Computed values

ScGaLa₂O₆ (P4/mmm); DFT (LDA); lattice constant a: 3.933 Å; lattice constant c: 7.748 Å; density: 6.768 g/cm³; mean distance to the nearest neighbour: 2.089 Å; shortest distance from O to its first shell of neighbours: 1.867 Å; longest distance from O to its first shell of neighbours: 2.007 Å
Al₂O₃ (R3m), (0001) in-plane biaxial strain of +1.5%; DFT (r2SCAN); lattice constant a: 3.048 Å; lattice constant c: 17.21 Å; density: 3.669 g/cm³; mean distance to the nearest neighbour: 1.874 Å; shortest distance from Al to its first shell of neighbours: 1.760 Å; longest distance from Al to its first shell of neighbours: 2.004 Å [experiment: unstrained Al2O3 (α, R-3c): density = 3.95 g/cm³ (298 K)]
CuPt-ordered GaInP₂ (R3m); DFT (PBEsol); lattice constant a: 3.999 Å; lattice constant c: 19.68 Å; density: 4.506 g/cm³; mean distance to the nearest neighbour: 2.402 Å
AuZn2Sn2 (Ccc2); DFT (PBE); lattice constant a: 6.067 Å; lattice constant b: 11.90 Å; lattice constant c: 6.085 Å; density: 8.545 g/cm³; mean distance to the nearest neighbour: 2.738 Å
W4S7Te (Cm), -1.6% uniaxial strain along [100]; PBE+D3(BJ); lattice constant a: 10.88 Å; lattice constant b: 6.404 Å; lattice constant c: 6.556 Å; density: 8.229 g/cm³; mean distance to the nearest neighbour: 2.423 Å; shortest distance from Te to its first shell of neighbours: 2.699 Å
YSc2Ga2N5 (Imm2), +0.8% uniaxial strain along [001]; DFT (r2SCAN); lattice constant a: 3.159 Å; lattice constant b: 4.567 Å; lattice constant c: 15.89 Å; density: 5.625 g/cm³; mean distance to the nearest neighbour: 2.180 Å; shortest distance from Y to its first shell of neighbours: 2.284 Å
MoCoBa₄O₈ (Cmmm); PBE+U; lattice constant a: 5.808 Å; lattice constant b: 13.31 Å; lattice constant c: 5.813 Å
SnZnPt₆ (P4/mmm), uniaxial strain ε = -2.4% along [001]; DFT (PBE); lattice constant a: 5.703 Å; lattice constant c: 3.901 Å; density: 17.73 g/cm³; mean distance to the nearest neighbour: 2.790 Å; shortest distance from Sn to its first shell of neighbours: 2.837 Å; longest distance from Sn to its first shell of neighbours: 2.851 Å